Computed values

At the PET-OMat-S+D3(BJ) (machine-learned potential) level, BiAs7S12 (Pm) shows a volume of 21.5 Å³/atom.
At the SCAN level, ordered Ga₀.₂Al₀.₈As (I4̄m2) (remark: doubtful) shows an electron effective mass of 0.32 m_e.
According to v2-sregTM, CaCoNiPb₂ (P4₂/mmc) has a magnetic moment of 0.26 μB/atom.
At the r2SCAN-L level, BaAu₂Bi₂ (P2₁/m) (remark: doubtful: it includes the strain energy of another functional's geometry) shows a formation energy of -0.53 eV/atom.
At the HSE level, matlockite-type PbFBr shows a theoretical smallest direct gap of 3.505 eV.
According to r2SCAN+rVV10, delafossite copper indium oxide (R3̄m) (+2.25% shear strain between [0001] and [11-20]) (remark: doubtful) has a hole mass (harmonic mean over directions) of 3.117 m_e.
At the MACE-MPA-0 (machine-learned potential) level, magnesium gallium oxide (Cmce) shows a volume of 11.3 Å³/atom.
At the N12-SX level, Al₄NPAs₂ (P4̄m2) shows an onset of strong absorption (10 per μm) of 3.165 eV, a reflectance at 589 nm of 25.98 %, a refractive index at 589 nm of 3.077, an extinction coefficient at 589 nm of 0.074, a refractive index at 193 nm of 2.170 and an extinction coefficient at 193 nm of 2.835.
According to SevenNet-0 (machine-learned potential), ZrTaCoNi₃ (Cm) (Cm order with 42% unlike pairs) has a formation energy of -0.31 eV/atom.
According to GGA-PBEsol, RuCu₃Ni₅ (I4̄m2) has a density of states within about 0.2 eV of the Fermi level of 1.546 states/eV per atom, a spin polarisation near the Fermi level of -42.95 % and a largest spin moment on one atom of 1.192 μB.
At the GGA-PBEsol level, LiAgScAlSe4 (C2) shows a theoretical band gap of 1.97 eV.
According to DSH, C₂HgN₂ (I4̄2d) (+4.5% shear strain between [110] and [001]) has a theoretical band gap of 8.56 eV.
According to r²SCAN, ordered Sr₀.₅Ca₀.₅F₂ (P4/mmm) (-2% biaxial strain in the (001) plane) has a volume of 14.4 Å³/atom.
According to MACE-MPA-0 (machine-learned potential), CdHgSSe (P3m1) (-1.6% biaxial strain in the (0001) plane) has a lowest optical phonon at the zone centre (negative if imaginary) of 30.21 cm⁻¹.
According to HSE, Cu₂Al (I4/mmm) has a volume of 12.7 Å³/atom.
At the r²SCAN level, Co₃Al₂Se₆ (R3) (spins parallel) shows a magnetic moment of 0.82 μB/atom.
According to SG4, La3Pt7Pd2 (R-3m) has a density of states within about 0.4 eV of the Fermi level of 0.641 states/eV per atom.
According to r2SCAN+D3(BJ), RbAs₄N₃O₆ (P6/mmm) has a theoretical smallest direct gap of 3.717 eV.
At the PET-OMat-S+D3(BJ) (machine-learned potential) level, ordered GaTe₀.₆₂₅Se₀.₃₇₅ (Pm) (Pm order with 47% unlike pairs) shows an energy relative to the Pm order with 36% unlike pairs of -6.849 meV/atom.
At the HSE12s level, BaZnSb₂ (P4/nmm) (+2.4% biaxial strain in the (001) plane) (remark: doubtful) shows a density of states within about 0.2 eV of the Fermi level of 0.121 states/eV per atom.
At the HSE12 level, SnGePb4 (P-3m1) shows a theoretical band gap of 0.00 eV.
At the PBEsol+D3(BJ) level, Zn4In2AsPN8 (Pm) shows a theoretical smallest direct gap of 1.384 eV.
At the WC level, VMo₂ (I4/mmm) (remark: doubtful: it includes the strain energy of another functional's geometry) shows a formation energy of -0.12 eV/atom.
According to GFN1-xTB (tight binding), ordered Sn₀.₅Si₃.₅C (Cm) has a volume of 17.8 Å³/atom.